DFT-r2SCAN predicts that cubic Li2O (lithium oxide) in Fm-3m has a formation energy from the elements of -2.0 eV atom⁻¹. When it is measured, the formation enthalpy is -142.4 kcal/mol, or -2.058 eV/atom (fluorite type, 298 K).
DFT-PBEsol gives Sc3AlN4 in Pmmn a formation energy from the elements of -1.8 eV atom⁻¹.
MACE-MPA-0 (machine-learned potential) predicts that tetragonal Nb-Sn compound Nb8Sn in I4/mmm has a formation energy from the elements of 0.0 eV atom⁻¹.
DFT-HSE06 gives triclinic BeAg2SiTeSe3 in P1 a formation energy from the elements of -0.4 eV atom⁻¹.
DFT-HSE06 gives tetragonal Ba-Ag-Ga compound BaAgGa3 in I4mm (remark: doubtful: it includes the strain energy of another functional's geometry) a formation energy from the elements of -0.4 eV atom⁻¹.
PET-MAD-S 1.6 (machine-learned potential) predicts that hexagonal Nb3Ti3Ge2Si in P-62m has a formation energy from the elements of -0.7 eV atom⁻¹.
TM gives orthorhombic Y8O3N3 in C222 (remark: doubtful: it includes the strain energy of another functional's geometry) a formation energy from the elements of -2.1 eV atom⁻¹.
DFT-r2SCAN predicts that tetragonal InPO4 in I-4 (remark: doubtful: it includes the strain energy of another functional's geometry) has a formation energy from the elements of -2.1 eV atom⁻¹.
PET-MAD-S 1.6 (machine-learned potential) predicts that hexagonal Zr4AlC2Sb in P-6m2 has a formation energy from the elements of -0.9 eV atom⁻¹.
rev-vdW-DF2 predicts that a sheet of orthorhombic BiSbS2I2 in Pmn21 (1 layer) has a formation energy from the elements of -0.5 eV atom⁻¹.
PET-OMat-S (machine-learned potential) predicts that triclinic SrCaIrAuIn4 in P1 has a formation energy from the elements of -0.5 eV atom⁻¹.
PET-OMat-S (machine-learned potential) predicts that Pb5SSe2Te2 in I4mm has a formation energy from the elements of -0.5 eV atom⁻¹.
DFT (LDA) predicts that KNaTa2S6 in Cm (remark: doubtful: it includes the strain energy of another functional's geometry) has a formation energy from the elements of -1.1 eV atom⁻¹.
PET-OMat-S (machine-learned potential) gives hexagonal Ta2Mn3Si (tantalum manganese silicide) in P63/mmc a formation energy from the elements of -0.5 eV atom⁻¹.
DFT-PBEsol predicts that BaBiBO4 in C2/m has a formation energy from the elements of -2.3 eV atom⁻¹.
rVV10 gives a sheet of Hf2Ti2Se5Te3 in Pm (1 layer) a formation energy from the elements of -0.9 eV atom⁻¹.
DFT-HSE06 predicts that orthorhombic CoPSe in Pca21 has a formation energy from the elements of -0.5 eV atom⁻¹.
SevenNet-l3i5 (machine-learned potential) predicts that a sheet of monoclinic NbMoSe2Te2 in Cm (1 layer) (remark: doubtful: it includes the strain energy of another functional's geometry) has a formation energy from the elements of -0.5 eV atom⁻¹.
DFT-r2SCAN predicts that rhombohedral PbNb2V2O11 (lead niobium vanadium oxide) in R-3m has a formation energy from the elements of -2.6 eV atom⁻¹.
MACE-MPA-0 (machine-learned potential) predicts that rhombohedral Cd-La-Gd-Pd compound Cd4La3GdPd8 in R-3m has a formation energy from the elements of -0.7 eV atom⁻¹.
DFT-r2SCAN predicts that hexagonal Sc4InSnC2 (scandium indium tin carbide) in P-6m2 has a formation energy from the elements of -0.8 eV atom⁻¹.
MACE-MPA-0 (machine-learned potential) predicts that orthorhombic TlSbO4 in Cmmm has a formation energy from the elements of -1.2 eV atom⁻¹.
MS1 gives monoclinic Mg2Zn3SSe4 in Cm (remark: doubtful: it includes the strain energy of another functional's geometry) a formation energy from the elements of -1.0 eV atom⁻¹.
MS-PBEl predicts that monoclinic AgCuGa2Te2Se2 in C2 has a formation energy from the elements of -0.3 eV atom⁻¹.
vdW-DF3-opt2 gives monoclinic Sn4SeS3Te4 in Cm (remark: doubtful: it includes the strain energy of another functional's geometry) a formation energy from the elements of -0.3 eV atom⁻¹.
DFT-r2SCAN gives rhombohedral Ba3Ru2O8 (barium ruthenium oxide) in R-3m a formation energy from the elements of -2.0 eV atom⁻¹.
DFT (LDA) gives ZrFeNi4 in F-43m (remark: doubtful: it includes the strain energy of another functional's geometry) a formation energy from the elements of -0.3 eV atom⁻¹.
DFT (LDA) gives cubic Cr23C6 (chromium carbide) in Fm-3m (remark: doubtful: it includes the strain energy of another functional's geometry) a formation energy from the elements of -0.1 eV atom⁻¹. Experiment gives it a formation enthalpy of -328.4 kJ/mol (cubic, 298 K).
r²SCAN-L predicts that trigonal YCuSe2 (yttrium copper selenide) in P3m1 (remark: doubtful: it includes the strain energy of another functional's geometry) has a formation energy from the elements of -1.3 eV atom⁻¹.
DFT-HSE06 predicts that tetragonal Ta-Rh compound Ta4Rh5 in I4/mmm (remark: doubtful: it includes the strain energy of another functional's geometry) has a formation energy from the elements of -0.7 eV atom⁻¹.
DFT (LDA) predicts that tetragonal Ga4PBiSb2 in P-42m has a formation energy from the elements of -0.1 eV atom⁻¹.
vdW-DF gives rhombohedral Pt-Cu compound Pt3Cu4 in R3m (remark: doubtful: it includes the strain energy of another functional's geometry) a formation energy from the elements of 0.0 eV atom⁻¹.